Calculated properties

amorphous As2Se3, reaction Se-Se + HF → Se-F + H-Se of one molecule with one Se-Se bond, at one 2.33 Å bond picked as typical, with the attacked Se bonded to 1 Se and 1 As, and the leaving Se to 1 Se and 1 As at an angle of 103° to the bond, with the molecule beside it, before it reacts by r2SCAN+rVV10 (remark: a learned potential made the glass) → Bader charge on Se at the site of attack -0.18 e, q_Bader(leaving Se) -0.13 e, QTAIM charge of the molecule's F atom -0.81 e, QTAIM charge of the transferred H atom 0.70 e